Formula & Space group & System & Functional & Remark & Result \\
\hline
CdZnGe$_{4}$O$_{10}$ & Amm2, no. 38 & -1.6% biaxial strain in the (001) plane & DFT (PBEsol) & - & E(ε) − E(0) 3.568 meV per atom; mean in-plane stress (negative in compression) -2.989 GPa \\
ZnS & P3m1, no. 156 & -1.2% biaxial strain in the (0001) plane & PET-OMat-S (machine-learned potential) & - & E(ε) − E(0) 2.754 meV per atom; mean in-plane stress (negative in compression) -1.839 GPa \\
FeCo$_{2}$ & R3m, no. 160 & +3% biaxial strain in the (10-10) plane, other dimensions held & SevenNet-l3i5 (machine-learned potential) & - & E(ε) − E(0) 29.86 meV per atom; mean in-plane stress (negative in compression) 12.26 GPa \\
β-NiZn & Pm$\bar{3}$m, no. 221 & -1.2% uniaxial strain along [001] & DFT (PBE) & doubtful & E(ε) − E(0) -0.068 meV per atom; stress along the uniaxial loading direction (positive for tension) 0.157 GPa \\
CuInO$_{3}$ & R3m, no. 160 & -2.4% uniaxial strain along [0001], other dimensions held & SevenNet-l3i5 (machine-learned potential) & - & E(ε) − E(0) 5.534 meV per atom; stress along the uniaxial loading direction (positive for tension) -6.527 GPa \\
cuprite Cu$_{2}$O & - & +6.75% shear strain between [001] and [110] & PET-OMat-S (machine-learned potential) & - & E(ε) − E(0) -1.187 meV per atom; τ 0.001 GPa \\
Sn$_{3}$Ge$_{4}$Si$_{3}$ & Cm, no. 8 & +1% biaxial strain in the (11-20) plane & revTPSS & - & E(ε) − E(0) 2.140 meV per atom; mean in-plane stress (negative in compression) 1.287 GPa \\
Fe6Co5Ni & Cmmm & +0.5% biaxial strain in the (001) plane & EAM (force field) & - & E(ε) − E(0) 0.208 meV per atom; mean in-plane stress (negative in compression) 0.587 GPa \\
L10 AuAg & P4/mmm & -0.5% biaxial strain in the (100) plane & EAM (force field) & - & E(ε) − E(0) 0.505 meV per atom; mean in-plane stress (negative in compression) -0.969 GPa \\
MgO & P42/mnm & -1% uniaxial strain along [001] & rigid-ion Morse (force field) & - & E(ε) − E(0) 0.305 meV per atom; stress along the uniaxial loading direction (positive for tension) -0.774 GPa \\
Dy2Hf2O7 & Fd-3m & +0.5% uniaxial strain along [110] & DFT (PBEsol) & doubtful & E(ε) − E(0) -11.99 meV per atom \\
Ga$_{3}$AlAs$_{4}$ & P$\bar{4}$m2, no. 115 & +1% biaxial strain in the (001) plane & GFN1-xTB (tight binding) & - & E(ε) − E(0) 1.124 meV per atom; mean in-plane stress (negative in compression) 0.724 GPa \\
In$_{2}$GaN$_{3}$ & Pm, no. 6 & +2.4% uniaxial strain along [010] & PET-OMat-S (machine-learned potential) & - & E(ε) − E(0) 4.521 meV per atom; stress along the uniaxial loading direction (positive for tension) 4.079 GPa \\
Al$_{2}$O$_{3}$ & Pna2$_{1}$, no. 33 & +2% biaxial strain in the (001) plane, other dimensions held & DFT (r2SCAN) & - & E(ε) − E(0) 11.98 meV per atom; mean in-plane stress (negative in compression) 10.25 GPa \\
GdCo$_{3}$B$_{2}$ & P6/mmm, no. 191 & +3% uniaxial strain along [0001], other dimensions held & SevenNet-l3i5 (machine-learned potential) & - & E(ε) − E(0) 7.128 meV per atom; stress along the uniaxial loading direction (positive for tension) 6.824 GPa \\
PtPdTeSe$_{3}$ & Pc, no. 7 & +3% biaxial strain in the (001) plane & optB88-vdW & doubtful: it relaxed to a cell whose proportions differ from the given one's by over 8% & E(ε) − E(0) 11.90 meV per atom; mean in-plane stress (negative in compression) 2.463 GPa \\
PdNi2Si3 & P4mm & -1% uniaxial strain along [100] & MACE-MPA-0 (machine-learned potential) & - & E(ε) − E(0) 0.209 meV per atom; stress along the uniaxial loading direction (positive for tension) -0.546 GPa \\
ZrTi$_{3}$O$_{8}$ & P$\bar{4}$m2, no. 115 & +0.75% uniaxial strain along [110] & GFN1-xTB (tight binding) & - & E(ε) − E(0) 0.280 meV per atom; stress along the uniaxial loading direction (positive for tension) 1.092 GPa \\
Ca$_{2}$CuO$_{2}$Cl$_{2}$ & I4/mmm, no. 139 & +2.4% biaxial strain in the (001) plane, other dimensions held & PET-OMAD-S (machine-learned potential) & - & E(ε) − E(0) 12.86 meV per atom; mean in-plane stress (negative in compression) 5.179 GPa \\
InScZnO4 & R3m & -1% uniaxial strain along [11-20] & SevenNet-l3i5 (machine-learned potential) & - & E(ε) − E(0) 0.549 meV per atom; stress along the uniaxial loading direction (positive for tension) -1.345 GPa \\
Ti & P6/mmm, no. 191 & +1.6% biaxial strain in the (11-20) plane & MACE-MPA-0 (machine-learned potential) & - & E(ε) − E(0) 5.649 meV per atom; mean in-plane stress (negative in compression) 3.292 GPa \\
VW$_{2}$Ge$_{3}$Si$_{3}$ & Cm, no. 8 & -4.5% biaxial strain in the (001) plane, other dimensions held & PET-MAD-S 1.6 (machine-learned potential) & - & E(ε) − E(0) 92.88 meV per atom; mean in-plane stress (negative in compression) -26.91 GPa \\
SnC$_{3}$ & P$\bar{4}$m2, no. 115 & +1.6% uniaxial strain along [001], other dimensions held & DFT (PBE) & - & E(ε) − E(0) 3.677 meV per atom; stress along the uniaxial loading direction (positive for tension) 7.473 GPa \\
In$_{2}$GaAlO$_{6}$ & P$\bar{6}$m2, no. 187 & +0.8% uniaxial strain along [0001] & MACE-MPA-0+D3(BJ) (machine-learned potential) & - & E(ε) − E(0) 0.489 meV per atom; stress along the uniaxial loading direction (positive for tension) 1.704 GPa \\